Within r2SCAN, Al2Hf3N5 (space group P3m1) (remark: the magnetic order is undecided) is found to have a largest site-resolved magnetic moment of 0.09 μ_B, a magnetisation μ0M of 0.00 T, a magnitude of the spin polarization at the Fermi level of 20 % and an energy advantage of parallel spin alignment over the best alternative arrangement of 3 meV per magnetic atom. MnFeGe (space group Pnma) was studied in r2SCAN, where its largest site-resolved magnetic moment equals 3.37 μ_B, its magnetisation μ0M equals 1.58 T, its magnitude of the spin polarization at the Fermi level equals 9 % and its energy advantage of parallel spin alignment over the best alternative arrangement equals 99.6 meV per magnetic atom. Within r2SCAN, Mg2CrAu (space group C2/m, monoclinic) is found to have a largest site-resolved magnetic moment of 3.15 μ_B, a magnetisation μ0M of 0.00 T and a magnitude of the spin polarization at the Fermi level of 0.00 %. Within r2SCAN+rVV10, La2TiWS6 (space group P1) is found to have a largest site-resolved magnetic moment of 0.63 μ_B, a magnetisation μ0M of 0.00 T and a magnitude of the spin polarization at the Fermi level of 0.00 %.